First-principles data

1. bare Mo(110), surface Mo atom (bonded to 10 Mo, and to 2 C of the adsorbate; level with the adsorbate-free surface's top heavy atom; one of 2 alike) beside intact adsorbed pyrrole, coverage 0.89 per nm²: RPBE ΔSCF on r2SCAN+rVV10 geometries (remark: its lab check passed, but had no case like this) Mo 3d5/2 XPS peak position on a Fermi-referenced binding-energy scale calibrated with one measured line 227.56 eV, XPS chemical shift of Mo 3d5/2 from the substrate component -0.34 eV